Calculated properties

* alpha-trisilicon tetranitride, Gd replacing Si, on the 6c site with 4 N neighbours at a mean 1.74 Å: DD-RSH-CAM (remark: this charge state isn't settled) nearest-neighbour distance d_NN of Gd (neighbour: N), charge -3 2.15 Å, displacement of Gd from the lattice site in charge state -3 0.35 Å, nearest-neighbour distance d_NN of Gd (neighbour: N), charge -5 2.16 Å, displacement of Gd from the lattice site in charge state -5 0.91 Å